First-principles data

gaseous In(MeCp)
functional: ωB97M-V//PBE0-D3(BJ)
electronic ground-state spin multiplicity: 1

MFM capacitor at V = 0 (film: Pca21 ZrO<sub>2</sub> (111), both electrodes: WN (0001) with N termination), 6 cation planes thick, NiAs-type WN strained to fit the film, abrupt single-domain model, polarization counted from cubic fluorite
functional: PBEsol on r2SCAN+rVV10 geometries
remark: not checked against measurements; an electrode reconstructed
electric field across the film thickness (negative when opposing the polarisation): -5.5 MV/cm

Ruddlesden-Popper Sr2TiO4 with 2 K for Sr and 2 Ta for Ti in 4 formula units, lowest arrangement found, stress-free, space group P4mm
functional: HSE06 on r2SCAN+rVV10 geometries
remark: not checked against measurements
computed E<sub>gap</sub>: 3.09 eV

amorphous In-Ga oxide (In:Ga = 1:1), Ga atom (bonded to 4 O; 2.46 Å from the defect) at interstitial H (charge -1; as a hydroxyl; nearest metals Ga at 2.4 Å, Ga at 2.5 Å, Ga at 2.5 Å, Ga at 2.8 Å and In at 2.9 Å)
functional: HSE06 on r2SCAN geometries
remark: such values missed their lab check; a learned potential made the glass; it may ionize in a larger cell; metals trap two of the electrons, and in HSE06 such forms are almost never as stable as charge +1; includes a lasting rearrangement of the glass
⁷¹Ga quadrupolar coupling constant C_Q: 16.9 MHz

wurtzite BeO with Mg on 4.17% of the cation sites, stress-free, one quasi-random Be46Mg2O48 cell
functional: PBEsol
remark: not checked against measurements
low-frequency dielectric constant for E ⊥ c, clamped cell: 7.02
static dielectric constant along c at fixed strain: 7.88
high-frequency dielectric constant perpendicular to the c axis: 3.12
high-frequency relative permittivity ε<sub>∞</sub> along c: 3.19

gas-phase Mo(C<sub>6</sub>H<sub>6</sub>)(CO)<sub>2</sub> fragmentation yielding Mo(C<sub>6</sub>H<sub>6</sub>)(CO) and CO
functional: PBE0-D3(BJ)//ωB97X-D3(BJ)
remark: not checked against measurements
bond cleavage energy at 0 K: 2.22 eV

the gas-phase dissociation SiH2(SMe)⁻ → SiH(SMe) + H⁻
functional: ωB97M-V//ωB97X-D3(BJ)
remark: not checked against measurements
0 K dissociation energy: 3.09 eV

Mo-site Nb paired with a neighbouring Te vacancy in free-standing ML 2H-MoTe<sub>2</sub>
functional: r2SCAN+rVV10
remark: such values missed their lab check
acceptor level (0/−1) above E<sub>v</sub>: 0.40 eV
acceptor level (0/−1) below E<sub>c</sub>: 0.78 eV
CTL (0/-1) w.r.t. vacuum: -4.68 eV
double acceptor level (−1/−2) above E<sub>v</sub>: 1.67 eV
double acceptor level (−1/−2) below E<sub>c</sub>: -0.50 eV
CTL (-1/-2) w.r.t. vacuum: -3.41 eV

complex of substitutional Ge_B and a neighboring H adatom in an isolated h-BN monolayer
functional: HSE06
remark: depends on the cell's size; not checked against measurements
binding energy (neutral defects, positive means attraction): 3.59 eV

surface-bound CH<sub>3</sub>N on silicon-terminated NbSi<sub>2</sub>(10-12)
functional: optB88-vdW//rev-vdW-DF2
remark: the same calculation in rev-vdW-DF2 missed its lab check
formation energy E<sub>f</sub> with respect to gaseous CH<sub>4</sub>, NH<sub>3</sub> and H<sub>2</sub>: -0.24 eV

Al (Fm-3m), Cu_Al + O_i defect complex, 108-site supercell, 4.43 Å apart, sharing 1 host neighbour, O beside 4 Al
functional: RPBE on rescaled r2SCAN geometries
remark: not checked against measurements; takes r2SCAN's k-mesh correction, which is too large for this functional; may not be converged with the k-mesh
binding energy (positive for attraction): 0.027 eV

InGaZnO<sub>4</sub> (amorphous), O atom (bonded to 3 In and 1 Ga; 2.86 Å from the defect) at interstitial H (charge +1; as a hydroxyl; nearest metals Ga at 2.5 Å, Zn at 2.5 Å, Zn at 2.7 Å, Ga at 2.8 Å and Ga at 3.0 Å)
functional: r2SCAN
remark: such values missed their lab check; a learned potential made the glass; includes a lasting rearrangement of the glass
C_Q (e²qQ/h) of ¹⁷O: 1.62 MHz
η<sub>Q</sub>: 0.39

wurtzite BeO with 16.7% Mg on the cation sublattice, stress-free, one quasi-random Be40Mg8O48 cell
functional: HSE06
remark: not checked against measurements
piezoelectrically stiffened longitudinal sound velocity along the c axis: 11.06 km/s

amorphous SiO<sub>2</sub> with 4.1×10¹⁴ OH/cm², reaction [C6H4N3]* + MoCl5 → Cl* + [C6H4N3]MoCl4 at a full inhibitor layer of benzotriazole (bound by benzotriazole + OH* → C6H4N3* + H2O; 2.1 per nm²), 1.45 nm² cell
functional: optB88-vdW//r2SCAN+rVV10
remark: not checked against measurements; one patch of a glass that a learned potential made; the slab has a lower form
overall energy change of reaction from isolated reactants to isolated products: 0.73 eV

beta-Ga2O3 (C2/m), C on O's site next to C on O's site, charge -1, spin 1/2, on the O site with 3 Ga at a mean 1.87 Å and the O site with 3 Ga at a mean 1.87 Å, about C2h symmetry, nucleus: Ga with 3 O at 1.85 to 1.87 Å and 1 C at 1.99 Å, 1.99 Å from the atom with the most spin, mean of 4 alike
functional: PBEsol on HSE06 geometries
C<sub>Q</sub>(⁶⁹Ga): -20.2 MHz
∫(ρ↑ − ρ↓) dV over the atom's Voronoi cell: 0.065 electrons

cubic diamond (C), carbon-hydrogen pair (C<sub>i</sub>–H<sub>i</sub>), charge 0, spin 1/2, about Cs symmetry, nucleus: C with 3 C at 1.32 to 1.42 Å, part of the defect and with the most spin
functional: r2SCAN on HSE06 geometries
remark: in a test radical the isotropic part was over 25% off the all-electron value
A<sub>iso</sub>(¹³C): 136 MHz
¹³C anisotropic hyperfine parameter b (A∥ = a + 2b): 82.1 MHz